Q: What does RPBE give for Zr diffusion along the Σ13 (320)[001] symmetric tilt grain boundary in fcc Cu (remark: the same calculation in r2SCAN missed its lab check)?
A: The energy difference between substitutional Zr and the most stable state of Zr there is 0.00 eV, the ΔE(Zr_Cu–V_Cu) vs. the lowest-energy Zr configuration there is 0.02 eV and the energy difference between the Zr interstitial or interstitialcy and the most stable state of Zr there is 0.06 eV.

Q: What does HSE06 on r2SCAN+rVV10 geometries give for erbium-doped HfO₂ in the polar Pca2_1 phase, Er on 6.25% of cation sites with compensating V_O on 1.56% of O sites (in-plane lattice fixed to the polar phase's (111) plane at +2% biaxial strain, most stable orientation of this phase, one Hf₃₀Er₂O₆₃ special quasirandom structure) (remark: not checked against measurements)?
A: The energy relative to the polar o-phase (Pca2_1) film is 0.0 meV per formula unit.

Q: What does DFT-HSE06 give for a Ta–Mg defect pair (Ta_Hf–Mg_Hf) in ferroelectric orthorhombic HfO₂ (charge -2, spin 1/2, about C1 symmetry, nucleus: Mg with 6 O at 2.12 to 2.30 Å, part of the defect, 3.65 Å from the atom with the most spin) (remark: the electron may be partly the host's own)?
A: The e²qQ/h for ²⁵Mg is -5.37 MHz, the asymmetry parameter η is 0.57 and the spin-up minus spin-down electron count in the atom's Voronoi cell is 0.000 electrons.

Task: estimate the PBEsol on HSE06 geometries result for a Ta-on-Al substitution (Ta_Al) in alpha-Al₂O₃ (R3̄c) (charge +1, spin 1/2, about C1 symmetry, nucleus: Al with 6 O at 1.82 to 2.01 Å, 2.87 Å from the atom with the most spin).
Answer: ²⁷Al nuclear quadrupole coupling constant (NQCC) -2.53 MHz and spin-up minus spin-down electron count in the atom's Voronoi cell 0.008 electrons

Q: What does DFT-r2SCAN give for Pt on Al's site in InAl3P4 (P-43m) (an ordered alloy) (remark: the spin is unsure)?
A: The local magnetic moment on the Pt atom in charge state -2, within its PAW sphere is 0.34 μB.

Q: What does DFT-r2SCAN give for a Zn atom (bonded to 4 O and 1 H; to 4 O without the defect; 2.07 Å from the defect) at an O vacancy holding one H (charge -1; as H on metal; the missing O was bonded to 1 Ga and 2 Zn; nearest metals Zn at 1.6 Å, Ga at 1.6 Å, Zn at 2.6 Å, Zn at 2.7 Å and Zn at 3.4 Å) in amorphous InGaZnO_x (In/Ga/Zn molar ratio 2/1/1) (remark: such values missed their lab check; a learned potential made the glass; it may ionize in a larger cell; metals trap two of the electrons, and in HSE06 such forms are almost never as stable as charge +1; the sign means little, as η is near 1)?
A: The ⁶⁷Zn NMR quadrupolar coupling parameter C_Q is 16.7 MHz and the electric field gradient asymmetry parameter is 0.97.

Q: What does r2SCAN ΔSCF on r2SCAN+rVV10 geometries give for a Sb atom (in C4H12N2Sb; bonded to 2 N, and to N of the surface) of the adsorbed product of the step N-H* + Sb(NMe2)3 → N-Sb(NMe2)2* + HNMe2 on (0001) face of beta-Si₃N₄ bearing 6.0 NH₂ and 6.0 NH species per square nanometre (surface coverage 0.67 nm⁻²) (remark: not checked against measurements; the product may have lower forms)?
A: The initial-state part of the Sb 3d5/2 shift (relative to Sb bonded to 3 N in gaseous Sb(NMe2)3) is -0.24 eV.

Q: What does DD-r2SCAN + one-dimensional multiphonon theory with HSE06 coupling give for B on Si's site next to Mg on Si's site in 4H-SiC (P63mc) (on the quasi-cubic site of Si and the quasi-cubic site of Si, net spin 2 μB at charge -1 and 1 μB at charge -2) (remark: the spin is unsure; from an extrapolated curve; other routes probably dominate; such values missed their lab check badly, and real capture can be far faster)?
A: The direct NMP hole capture cross section, 300 K, charge state -2 is 3e-16 cm².

Q: What does PBEsol on r2SCAN geometries give for Co migration by the vacancy mechanism in TiSi2 (Fddd) (starting from Co on Si's site and a vacancy of Si, whose lowest pair has Co moved to Ti's site, axes a < b < c)?
A: The m_Co at the TS is 0 μB.

Task: estimate the RPBE on rescaled rev-vdW-DF2 geometries result for substitutional Pd at a lattice site 3.9 Å below the stepped Ru(101̄5) surface (remark: the same calculation in rev-vdW-DF2 missed its lab check on pure metals).
Answer: energy to replace one ruthenium atom with palladium using the elemental solids as reservoirs 0.51 eV

Task: estimate the BEEF-vdW on rev-vdW-DF2 geometries result for an ordered monolayer of the amine C8H19N (R-NH2 → RNH2*, R = octyl) on pristine (100) face of MgO (remark: not checked against measurements; a small difference, which magnifies errors).
Answer: ΔE_rxn per additional molecule for a coverage change from 3.25 to 3.79 nm⁻² (exothermic if negative) -0.7 eV and ΔE_rxn per additional molecule for a coverage change from 3.79 to 4.55 nm⁻² (exothermic if negative) -0.9 eV

Task: estimate the harmonic transition-state theory on optB88-vdW//rev-vdW-DF2 result for the surface reaction Rh(acac)2(ads) + O(ads) → Rh(CH₃C(O)CHC(CH₂)O)(acac)(ads) + OH(ads) on Rh(100) (acac: acetylacetonate) (remark: the same calculation in rev-vdW-DF2 missed its lab check on barriers).
Answer: log₁₀(k1/s⁻¹), forward step, per site with θ = 1 for each adsorbed reactant, T = 200 °C 5.0, log₁₀(k1/s⁻¹), forward step, per site with θ = 1 for each adsorbed reactant, T = 300 °C 6.2, log₁₀(k1/s⁻¹), forward step, per site with θ = 1 for each adsorbed reactant, T = 400 °C 7.1 and log10 kb (s⁻¹ per site, unit coverages) at 300 °C 3.4

Q: What does DD-r2SCAN give for a Ta–La defect pair (Ta_Hf–La_Hf) in ordered Hf₀.₅Zr₀.₅O₂ (Pc) (atomically ordered alloy, global-minimum geometry for each charge state q) (remark: the spin is unsure; not checked against measurements)?
A: The relaxation volume at charge -2, Fermi level at the top of the valence band is 14.1 Å³, the Ω_rel for q = -2 with EF at the conduction-band minimum is 9.8 Å³, the dΔE_f/dε for (001) in-plane biaxial strain (positive in tension), q = -2, εF = 0 at the VBM is -177 meV/% and the slope of defect formation energy vs. tensile strain, uniaxial stress along [100], charge -2, Fermi level at the valence band edge is -28 meV/%.

Task: estimate the HSE06-D3(BJ) result for the band of the Si-N stretch of NH2 bonded to Si (mixed with the motion of the slab's own bonds; 4 modes per cell) at the reacting site after the step N-H* + HfCl4 → N-HfCl3* + HCl on NH₂-terminated α-cristobalite SiO₂(101) (4.9 NH₂/nm²) (1.6 nm² per periodic cell) (remark: such values missed their lab check in r2SCAN+rVV10; one of several forms of this termination; the product may have lower forms).
Answer: mean harmonic wavenumber weighted by IR intensity 889 1/cm

Task: estimate the ωB97M-V/SMD//B3LYP-D4 result for the fourth transition state in the aqueous cleavage of the Ge-N bond of GeF3-NHGe(OH)3 (a cluster model of the oxidised surface of a nitride of Ge) by HF2⁻ (3 further explicit waters, etchant at 1 mol/L, associative path; at this point: Ge-F forms and H transfer).
Answer: WBI of the Ge–N bond to the leaving group 0.55, IAO partial charge of the central Ge 1.84 e, IAO-derived partial atomic charge on the N being displaced -0.88 e and Wiberg bond index (WBI) for the incipient Ge–F bond 0.05

Q: What does HSE06 on r2SCAN geometries give for an O atom (neighbours Zn at 1.87 Å (which has 3 O), Ga at 1.88 Å (4 O), In at 2.01 Å (5 O); 4.05 Å from the defect) at an O vacancy holding one H (charge 0; as H on metal; the missing O was bonded to 2 In, 1 Ga and 1 Zn; nearest metals Ga at 1.8 Å, In at 2.0 Å, In at 2.5 Å, Zn at 2.6 Å and In at 3.2 Å) in InGaZnO₄ (amorphous, low density, 5.53 g/cm³) (remark: a learned potential made the glass; this form is never the stable one in HSE06)?
A: The Ns↑ − Ns↓ in the atom's PAW sphere is 0.005 electrons and the p-electron spin moment of the atom within its PAW sphere is 0.060 electrons.

Q: What does r2SCAN+rVV10 give for the reaction Na-O + NH3 → Na-NH2 + H-O of one molecule with one Na-O bond in amorphous Na2Si2O5 (at one 2.27 Å bond picked for a low transition state, with the attacked Na bonded to 4 O, and the leaving O to 1 Si and 3 Na at angles of 88°, 120° and 139° to the bond, before the molecule comes) (remark: a learned potential made the glass)?
A: The atoms-in-molecules (AIM) charge on the Na undergoing attack is 0.89 e and the net atomic charge of the leaving O from Bader analysis is -1.63 e.

Task: estimate the HSE06 on r2SCAN geometries result for MgZnO2 (Pmc21) with Si on 6.25% of the Zn sites (1.3×10²¹ cm⁻³) (ordered alloy, periodic array of neutral dopants, at the undoped r2SCAN lattice, no spin-orbit coupling) (remark: this method missed its lab check).
Answer: rigid-band optical effective mass of the undoped host along the a axis at the same electron density 0.567 mₑ, rigid-band optical effective mass of the undoped host along the b axis at the same electron density 0.584 mₑ and electron optical mass parallel to c for the rigid-band host at equal carrier concentration 0.574 mₑ

Q: What does r2SCAN+rVV10 give for the reaction H2O → OH* + H* (dissociative adsorption) on clean (0001) surface of Ti (in-plane supercell area 1.19 nm²) (remark: not checked against measurements; r2SCAN+rVV10's magnetism here may be an artefact)?
A: The ΔE_ads before reaction (negative if bound) is -0.70 eV, the E_rxn (product vs. separated reactants) is -3.51 eV and the E(product, best site found) − E(separated reactants) is -3.95 eV.

Q: What does rev-vdW-DF2 give for an ordered monolayer of the amine C18H39N (R-NH2 → RNH2*, R = octadecyl) on adsorbate-free Ir(111) surface (molecules packed at 3.93 per nm², 1 to a cell) (remark: this kind of calculation missed its lab check; such changes were mostly too negative)?
A: The Φ_coated − Φ_uncoated is -3.12 eV.

Q: What does DFT-r2SCAN give for a La–C defect pair (La_Zr–C_O) in monoclinic ZrO₂ (charge +3, at a 3-fold site of O, C1 symmetry, local vibrational mode: the 2nd highest of 3, an asymmetric O-C-O stretch) (remark: its lab check passed, but had no case like this; the structure may be metastable in r2SCAN)?
A: The harmonic isotope shift ν(¹³C) − ν(¹²C) for substitution of the defect C atom is -30.5 1/cm.

Q: What does HSE06 on r2SCAN geometries give for interstitially incorporated In in amorphous La₂Si₂O₇ (mean over the most stable site of each cell) (remark: not checked against measurements; a learned potential made the glass)?
A: The trap level Et − Ev (3+/+) is 2.91 eV and the trap level Et − Ev (+/0) is 4.73 eV.

Task: estimate the LC-ωPBE-D3(BJ)/SMD//B3LYP-D4 result for Ga-O bond breaking by HF₂⁻(aq) in Ga₂O₃ modeled as a GaCl₂(H₂O)-OGa(OH)₂(H₂O) cluster (explicit solvation by 3 further H2O, 1 mol dm⁻³ etchant, mechanism in which the metal first coordinates the new ligand) (remark: this method missed its lab check; the change with temperature is unreliable; another path, with a much lower barrier, may be taken instead; the metal has fewer neighbors than in many solids, so may react far more easily than its film; the metal may hold too few waters; ωB97M-V's barriers on metals are below measured ones; forms with a further bridge, which can be much lower, were left out).
Answer: decadic logarithm of the Eyring–Polanyi rate per bond in s⁻¹ at 80 °C with etchant at 1 mol dm⁻³ 7.2

Q: What does DFT-r2SCAN give for a Cu-on-Si substitution (Cu_Si) in zinc-blende Si₀.₅Ge₀.₅ (ordered-alloy cell, N↑ − N↓ equivalent to 1 μB with defect charge 0 and 0 μB with defect charge -1) (remark: the spin is unsure; this method missed its lab check)?
A: The trap level Et − Ev (0/-) is 0.22 eV and the trap depth Ec − Et (0/-) is 0.55 eV.

Task: estimate the RPBE + harmonic transition-state theory on rescaled rev-vdW-DF2 geometries and vibrations result for outward diffusion of H at the Mo/Si-terminated tetragonal MoSi2(110) surface (the most weakly bound atom of an adsorbed layer of 9.3 H atoms/nm² (5 per cell), with the others left on the surface, from its most stable site up to 2.15 Å deep to that on the surface, no tunneling) (remark: not checked against measurements).
Answer: base-10 logarithm of the rate constant in s⁻¹ at 200 °C 11.1, base-10 logarithm of the rate constant in s⁻¹ at 300 °C 11.5 and base-10 logarithm of the rate constant in s⁻¹ at 400 °C 11.8

Task: estimate the RPBE on r2SCAN geometries result for an extra Cu atom in amorphous TiN (relaxed from the largest voids, mean over sites) (remark: the same calculation in r2SCAN missed its lab check; a learned potential made the glass; single hops understate the barrier to diffusion).
Answer: lowest single-hop migration barrier 1.07 eV

Task: estimate the rev-vdW-DF2 result for the reaction Al(N(CH₃)₂)2(Cp)* → Al(N(CH₃)₂)(Cp)* + N(CH₃)₂* on Al-terminated RuAl(100) (remark: this method missed its lab check; an adsorbate's ring lies on the surface, and has nearly left its metal).
Answer: activation barrier relative to the adsorbed reactant 0.85 eV

Task: estimate the DFT-r2SCAN result for a Pt-on-Ga substitution (Pt_Ga) in monoclinic Ga₂O₃ (-1 charge state, on the gallium site with 6 oxygen neighbors between 1.94 and 2.07 Å) (remark: such values missed their lab check, which had only other elements).
Answer: initial-state Ga 2p core-level binding energy shift relative to the pristine crystal for an atom 3.4 Å from the defect center (higher value of 2 inequivalent site types at that distance) -0.26 eV and initial-state Ga 2p BE shift vs. pristine bulk (one atom, 3.5 Å from defect center) -0.49 eV

Task: estimate the PBEsol with a finer k-mesh on r2SCAN+rVV10 geometries result for a RhAl(001)/KNbO₃(001)/RhAl(001) capacitor (P4mm film, Rh-terminated electrodes) under short-circuit boundary conditions (16 cation planes thick, ending in NbO2 below and KO above, CsCl-type RhAl strained to fit the film, abrupt single-domain model, polarized toward the top interface, reached by spontaneous reversal from the opposite polarity) (remark: the same calculation in HSE06 missed its lab check; the electrode is strained by up to 5.6%; sensitive to the k-mesh; carriers spilled into the film in r2SCAN+rVV10, so barriers and fields reflect a pinned band edge, not the interface).
Answer: φBn at the interface where P points from the electrode into the film -0.05 eV, electron barrier Φe at the interface with positive bound polarization charge -0.08 eV, Φp (P pointing away from the interface) 1.60 eV and p-type SBH (polarization into the interface) 1.63 eV

Task: estimate the HSE06 ΔSCF on r2SCAN geometries result for a Ga atom (with a share of the trapped electrons; neighbours O at 1.89, 1.92 and 1.94 Å; nearest metal Zn at 2.46 Å; 1.58 Å from the defect) at an O vacancy holding one H (charge -1; as H on metal; the missing O was bonded to 1 Ga and 3 Zn; nearest metals Ga at 1.6 Å, Zn at 1.7 Å, Zn at 2.1 Å, Zn at 2.2 Å and Zn at 3.0 Å) in amorphous oxide of Ga and Zn in the atomic ratio 1:5 (remark: not checked against measurements; a learned potential made the glass; it may ionize in a larger cell; metals trap two of the electrons, and in HSE06 such forms are almost never as stable as charge +1; without the cell's charged background, about 0.2 eV higher per unit of positive charge).
Answer: core-electron binding energy shift ΔCEBE of Ga 2p from the Ga mean in the defect-free film -0.88 eV

Task: estimate the DFT-HSE06 result for oxygen vacancy near the Si₂N₂O/Si(001) interface (0.3 Å from interface 1 in a-Si₂N₂O, coordinated by 2 Si) (remark: one site in one model; includes a wider rearrangement of the stack; the carrier is trapped on other atoms nearby; not converged with the cell's size; this method missed its lab check).
Answer: effective correlation energy U for defect charge q = +1 -0.38 eV

Task: estimate the rev-vdW-DF2 result for *CH₂NH₂ → *CH₂ + *NH₂ on the Al-terminated (100) facet of NiAl.
Answer: C–N distance in the transition state, breaking bond 2.44 Å, rigid-slab imaginary frequency at the first-order saddle point, given as a positive number 313 1/cm, q_Bader(ads) at the TS -1.32 e and ZPE(TS) − ZPE(reactant state) -0.18 eV